Simulation summary

AlDyPd (space group P-62m), interstitial hydrogen | r2SCAN meta-GGA (remark: 4f moments left out) | interstitial hydrogen binding energy 0.46 eV | change in cell volume induced by one extra hydrogen atom 3.2 Å³ | Δμ_tot of the cell upon incorporation of a single H atom 0.00 Bohr magnetons
Sb2SiTiZr4 (space group I4/mcm) | r2SCAN meta-GGA | B_0 127 GPa
Y2Zr2N3 (space group C2/m), (201) surface | r2SCAN meta-GGA | workfunction 3.17 eV
BaZr5O11 (space group P21/c), (001) surface | r2SCAN meta-GGA | surface energy per unit area 1.12 J m-2
pyrochlore La2O7Sn2, (211) face | r²SCAN+rVV10 (remark: from the mean of two unlike faces; about 0.3 eV more on a face of like energy) | ionization potential (semilocal DFT) 5.84 eV | electron affinity (semilocal DFT) 2.28 eV
AcHf4N6 (space group Cmcm) | r2SCAN meta-GGA | volume per atom 13.2 Å³/atom
Ta7Ru6B8 (space group P6/m) | r2SCAN meta-GGA | heat of formation -0.71 eV per atom
NbRe (space group Cmmm) | r2SCAN meta-GGA | B_0 278 GPa
Bi7FeS48Sb24 (space group P1) | r²SCAN+rVV10 | volume per atom 25.0 Å³/atom
BaF6Ni (space group R-3m) | r²SCAN+U | volume per atom 13.5 Å³/atom
Gd3AlO6 (space group Cmc21), interstitial Ni | r2SCAN meta-GGA | interstitial nickel binding energy -3.80 eV | change in cell volume induced by one extra nickel atom 9.4 Å³ | Δμ_tot of the cell upon incorporation of a single Ni atom 0.00 Bohr magnetons
Sc5Si4 (space group P41212) | r2SCAN meta-GGA | volume per atom 18.9 Å³/atom
ScAsS (space group Pnma) | r²SCAN+rVV10 | heat of formation -1.56 eV per atom
Ag6MgZn6 (space group Immm) | r2SCAN meta-GGA | heat of formation -0.07 eV per atom
Cu4O32Rh4S7Te (space group Cm) | HSE06 hybrid DFT | volume per atom 13.6 Å³/atom
Cd5S4Se (space group R3m) | HSE06+D3 | volume per atom 25.1 Å³/atom